formula; case; theory; Si-Sn Wiberg bond order (bond to the leaving group); intrinsic atomic orbital charge on the central Si [e]; intrinsic atomic orbital charge on the leaving Sn [e]
third activated complex of the reaction in which an aqueous HF2⁻ ion breaks the silicon–tin bond of the SiGeSn model compound SiF3-SnH3; "3 further explicit waters, etchant at 1 mol/L, associative path; at this point: Si-Sn breaks"; ωB97M-V/SMD//B3LYP-D4; 0.18; 2.03; -0.12
sixth intermediate in the aqueous oxidation of the Si-Sn bond of SiF3-SnH3 (a cluster model of SiGeSn) by HO2⁻; "3 further explicit waters, etchant at 1 mol/L, multistep oxidation; at this point: adduct"; ωB97M-V/SMD//B3LYP-D4; 0.75; 1.64; 0.27
second transition state in the aqueous oxidation of the Si-Sn bond of Si(OH)3-SnH3 (a cluster model of SiGeSn) by peracetic acid; "3 further explicit waters, etchant at 1 mol/L, multistep oxidation; at this point: Si-Sn breaks and H transfer"; ωB97M-V/SMD//B3LYP-D4; 0.37; 1.79; -0.08